{"formula": "monoclinic Ti3HfSi4", "sg": "Pm, monoclinic", "case": "-3% biaxial strain parallel to (001)", "xc": "DFT-PBEsol", "density of states within about 0.2 eV of the Fermi level [states/eV per atom]": 0.316}
{"formula": "hexagonal La2SSe2", "sg": "P-6m2, hexagonal", "xc": "PET-MAD-S 1.6+D3(BJ) (machine-learned potential)", "remark": "without LO-TO splitting", "top optical phonon [cm⁻¹]": 314}